Crystal	Symmetry	System	Functional	Total energy with respect to the P-4m2 configuration with 33% unlike-atom pairs [meV per atom]
ordered ZnS0.5Se0.5	P-4m2, #115	ordered P-4m2 structure with 67% unlike-atom pairs	MACE-MPA-0+D3(BJ) (machine-learned potential)	0.837